Computed values

1. single N atom inserted into amorphous Ru72B28, in one cell, at the highest saddle of the easiest endless path, with nearby atoms Ru 1.88, Ru 1.90, Ru 1.93, Ru 1.97, Ru 2.32 Å away: r2SCAN (remark: a learned potential made the glass; no mode is imaginary here, as the unstable one also moves the host) nitrogen vibrational wavenumber in the fixed host (lowest of three modes) 348 1/cm, partial-Hessian vibrational frequency (only the N atom displaced, middle of three modes) 577 1/cm, N vibrational frequency (frozen host, highest of three modes) 769 1/cm
2. interstitial N atom just below the stepped (10-15) surface of ruthenium, nitrogen overlayer of 9.9 atoms/nm² (10 per cell), most loosely bound atom at its most stable interstitial site within a depth of 2.15 Å, others left adsorbed: rev-vdW-DF2 ν_min(N) (lowest of 3 modes, fixed host) 552 1/cm, intermediate frequency among the three frozen-host vibrational modes of the nitrogen atom 589 1/cm, N vibrational frequency (highest of three modes, frozen lattice) 745 1/cm